(010) Ti$_5$CrN$_6$ surface (C2/m), 13.3 Å thick layer | r²SCAN (remark: not the ground state) | density of states N(E) averaged over approximately E$_F$ ± 0.2 eV: 0.374 states/eV per atom | spin polarisation of the electronic states near the Fermi level: 1.86 % | maximum spin magnetic moment on a single atom: 2.332 μ_B
(10-11) Mo$_2$Al surface (P-3m1), 8.8 Å thick layer | HSE12s | density of states N(E) averaged over approximately E$_F$ ± 0.2 eV: 0.508 states/eV per atom